HSE06 gives Ti_Sr^0 (site 2 of 2) in TiTa2Sr3O9 in P-3m1 (45-atom supercell, elemental reference states) (remark: doubtful: it includes the strain energy of another functional's geometry) a formation energy of 3.33 eV.